DFT results

C6Br4O6Ru2 (C2/m), at 0.5 GPa by r2SCAN+D3(BJ) -> lowest ω<sub>opt</sub>(Γ) (< 0 if imaginary) 36.72 1/cm
Bi1 Cd1 Cs1 (P4/nmm, no. 129), +5.4% [100]/[001] shear strain by SevenNet-0 (machine-learned potential) -> lowest ω<sub>opt</sub>(Γ) (< 0 if imaginary) 27.05 1/cm
BaLaAgS3 (Cmcm), +3% uniaxial strain along [001], other dimensions held by r²SCAN -> lowest ω<sub>opt</sub>(Γ) (< 0 if imaginary) 46.23 1/cm
ordered Mg<sub>0.2</sub>Cd<sub>0.8</sub>Se<sub>0.4</sub>Te<sub>0.6</sub> (R3m, no. 160) by GGA-PBEsol -> lowest ω<sub>opt</sub>(Γ) (< 0 if imaginary) 21.15 1/cm
Ba2YAu5S6 (C2/m), on the lattice of Ba2YAg5S6 by GGA-PBEsol -> lowest ω<sub>opt</sub>(Γ) (< 0 if imaginary) -26.30 1/cm
Lu2PbI2 (R-3m), -1.5% biaxial strain in the (0001) plane by rVV10 -> lowest ω<sub>opt</sub>(Γ) (< 0 if imaginary) 54.02 1/cm
ordered SnS<sub>0.5</sub>Se<sub>0.5</sub>Te (P3m1, no. 156) by r2SCAN+rVV10 -> lowest ω<sub>opt</sub>(Γ) (< 0 if imaginary) 22.18 1/cm
Ta2Pb (I4/mmm) by SOGGA -> lowest ω<sub>opt</sub>(Γ) (< 0 if imaginary) 123.1 1/cm
Cd1 Ir1 Pb1 Rh1 (F-43m, no. 216) by r²SCAN -> lowest ω<sub>opt</sub>(Γ) (< 0 if imaginary) 103.5 1/cm
wurtzite BP (P63mc), +2.25% biaxial strain in the (11-20) plane by LDA -> lowest ω<sub>opt</sub>(Γ) (< 0 if imaginary) 216.8 1/cm
Au1 Nb5 (P4/mmm, no. 123) by r²SCAN -> lowest ω<sub>opt</sub>(Γ) (< 0 if imaginary) 58.78 1/cm
bismuth selenide (P2<sub>1</sub>/m, no. 11), biaxial ε<sub>∥</sub> = -4.5%, (100) plane by GGA-PBEsol -> lowest ω<sub>opt</sub>(Γ) (< 0 if imaginary) 38.17 1/cm
Cu4 Mg1 Ti1 (Cmmm, no. 65) by HSE06 -> lowest ω<sub>opt</sub>(Γ) (< 0 if imaginary) 42.46 1/cm
ReAlB4 (P6/mmm) by r²SCAN -> lowest ω<sub>opt</sub>(Γ) (< 0 if imaginary) -82.01 1/cm
α-quartz SiO2 (P3221), +4.5% shear strain between [1-100] and [0001] by PET-OMAD-S (machine-learned potential) -> lowest ω<sub>opt</sub>(Γ) (< 0 if imaginary) 115.3 1/cm
Al2 As2 In1 N1 (I-4m2, no. 119), biaxial ε<sub>∥</sub> = +2%, (001) plane by r²SCAN -> lowest ω<sub>opt</sub>(Γ) (< 0 if imaginary) 66.52 1/cm
ZnGa2SnN4 (I-4) by PET-OMAD-S+D3(BJ) (machine-learned potential) -> lowest ω<sub>opt</sub>(Γ) (< 0 if imaginary) 151.4 1/cm, mean phonon thermal conductivity κ<sub>ph</sub> at a temperature of 300 K 56.62 W/(m·K), κ<sub>L</sub> perpendicular to c at 300 K 57.85 W/(m·K), c-axis component of the lattice thermal conductivity tensor at 300 K 54.16 W/(m·K), directionally averaged lattice thermal conductivity at 300 K without isotope scattering 63.36 W/(m·K)
Ag1 Cu1 Rh1 Si1 (F-43m, no. 216) by GGA-PBEsol -> lowest ω<sub>opt</sub>(Γ) (< 0 if imaginary) 144.3 1/cm
Al1 As1 Ga3 N3 (P3m1, no. 156), +2.4% [1-100]/[11-20] shear strain by PET-OMat-S (machine-learned potential) -> lowest ω<sub>opt</sub>(Γ) (< 0 if imaginary) 65.62 1/cm
KAlO3 (P4mm) by HSE06 -> lowest ω<sub>opt</sub>(Γ) (< 0 if imaginary) 118.5 1/cm
SnPb5Te6 (P-31m) by GFN1-xTB (tight binding) -> lowest ω<sub>opt</sub>(Γ) (< 0 if imaginary) 47.52 1/cm
Al1 Pd2 Y1 (P6<sub>3</sub>/mmc, no. 194), at 3 GPa by HSE12 -> lowest ω<sub>opt</sub>(Γ) (< 0 if imaginary) 77.14 1/cm
HfNbFe (Imma) by PET-OMat-S (machine-learned potential) -> lowest ω<sub>opt</sub>(Γ) (< 0 if imaginary) 66.82 1/cm
Al6Si5 (R-3c), -1.6% biaxial strain in the (0001) plane by MACE-MPA-0 (machine-learned potential) -> lowest ω<sub>opt</sub>(Γ) (< 0 if imaginary) 62.70 1/cm
CsKSe (P42/mmc), on the lattice of CsRbSe by HSE06 -> lowest ω<sub>opt</sub>(Γ) (< 0 if imaginary) 34.10 1/cm
Ga1 La1 Se2 (P2<sub>1</sub>, no. 4), biaxial ε<sub>∥</sub> = +2%, (001) plane by MACE-MPA-0 (machine-learned potential) -> lowest ω<sub>opt</sub>(Γ) (< 0 if imaginary) 50.26 1/cm
In1 V3 (Pm-3n, no. 223) by GGA-PBEsol -> lowest ω<sub>opt</sub>(Γ) (< 0 if imaginary) 75.25 1/cm
Se2 Te1 Zn3 (P3m1, no. 156) by r²SCAN -> lowest ω<sub>opt</sub>(Γ) (< 0 if imaginary) 29.42 1/cm
hexagonal-diamond Ge (P63/mmc), +1.2% biaxial strain in the (11-20) plane by GFN1-xTB (tight binding) -> lowest ω<sub>opt</sub>(Γ) (< 0 if imaginary) 50.65 1/cm
La2O2Se (P-3m1), at 2 GPa by r²SCAN -> lowest ω<sub>opt</sub>(Γ) (< 0 if imaginary) 104.9 1/cm, mean phonon thermal conductivity κ<sub>ph</sub> at a temperature of 300 K 12.30 W/(m·K), κ<sub>L</sub> perpendicular to c at 300 K 13.05 W/(m·K), c-axis component of the lattice thermal conductivity tensor at 300 K 10.80 W/(m·K), directionally averaged lattice thermal conductivity at 300 K without isotope scattering 12.58 W/(m·K)
SbAsN6 (R3), +0.5% uniaxial strain along [11-20] by r²SCAN -> lowest ω<sub>opt</sub>(Γ) (< 0 if imaginary) 130.6 1/cm
Cd4Cl3FAt4 (I-42m) by r2SCAN+D3(BJ) -> lowest ω<sub>opt</sub>(Γ) (< 0 if imaginary) -89.69 1/cm